Computed values

According to r²SCAN+rVV10, the orthorhombic NaCoF$_{3}$(100) surface (Pnma) (8.4 Å thick film) (remark: not the ground state) has a VBM depth below vacuum of 5.37 eV.
At the DFT (PBEsol) level, the hexagonal CaCdPH(11$\bar{2}$0) surface (P6$_{3}$mc) (10.5 Å thick film) shows a VBM depth below vacuum of 4.26 eV.